Simulation summary

SrCaAuAg (F-43m) | PBEsol (remark: without LO-TO splitting) | top zone-centre optical mode: 168 cm^-1
Cu4Zn4Al (#139) | PET-MAD-S 1.6 (machine-learned potential) (remark: without LO-TO splitting) | top zone-centre optical mode: 287 cm^-1
Pd8SbP2 (#12) | PBEsol (remark: without LO-TO splitting) | top zone-centre optical mode: 363 cm^-1
GaAl2BN4 (#82) | PBEsol (remark: without LO-TO splitting) | top zone-centre optical mode: 785 cm^-1
CaCu2Si (#166) | LDA (remark: without LO-TO splitting) | top zone-centre optical mode: 364 cm^-1
IrRh2Ni2Al5 (#123) | PBEsol (remark: without LO-TO splitting) | top zone-centre optical mode: 415 cm^-1
RbIrTe2 (R-3m) | PET-OMAD-S (machine-learned potential) (remark: without LO-TO splitting) | top zone-centre optical mode: 173 cm^-1
Mg4CdTe5 (#160) | PET-MAD-S 1.6 (machine-learned potential) (remark: without LO-TO splitting) | top zone-centre optical mode: 290 cm^-1
Mn5Ni (#189) | PBEsol (remark: without LO-TO splitting) | top zone-centre optical mode: 303 cm^-1
Ga2AlAsSe3 (#8) | PET-OMAD-S (machine-learned potential) (remark: without LO-TO splitting) | top zone-centre optical mode: 410 cm^-1
MnNiF6 (#148) | MACE-MPA-0 (machine-learned potential) (remark: without LO-TO splitting) | top zone-centre optical mode: 585 cm^-1
KGeVCl6 (#149) | PBEsol (remark: without LO-TO splitting) | top zone-centre optical mode: 308 cm^-1